Simulation summary

| Formula | Space group | Functional | Result |
|---|---|---|---|
| KScS2 | R-3m, no. 166 | r²SCAN | absolute value of the nuclear quadrupole coupling constant of scandium 2.98 MHz; highest pure quadrupole resonance frequency of scandium 0.638 MHz; Vzz at the S nucleus -0.45 ×10²¹ V/m²; S-site field-gradient asymmetry parameter 0.00; absolute value of the nuclear quadrupole coupling constant of sulfur 0.748 MHz; highest pure quadrupole resonance frequency of sulfur 0.374 MHz |
| MnPtZn2 | Pmmn, no. 59 | r²SCAN | absolute value of the nuclear quadrupole coupling constant of zinc 5.73 MHz; highest pure quadrupole resonance frequency of zinc 1.52 MHz |
| CaLaPt2As2 | P-3m1, no. 164 | r²SCAN | absolute value of the nuclear quadrupole coupling constant of lanthanum 6.89 MHz; highest pure quadrupole resonance frequency of lanthanum 1.48 MHz; Vzz at the As nucleus -12.3 ×10²¹ V/m²; As-site field-gradient asymmetry parameter 0.00; absolute value of the nuclear quadrupole coupling constant of arsenic 92.1 MHz; highest pure quadrupole resonance frequency of arsenic 46.1 MHz |
| CaBiO3 | R-3, no. 148 | r²SCAN | absolute value of the nuclear quadrupole coupling constant of bismuth 59.1 MHz; highest pure quadrupole resonance frequency of bismuth 9.85 MHz; Vzz at the O nucleus 9.23 ×10²¹ V/m²; O-site field-gradient asymmetry parameter 0.36; absolute value of the nuclear quadrupole coupling constant of oxygen 5.72 MHz; highest pure quadrupole resonance frequency of oxygen 1.67 MHz |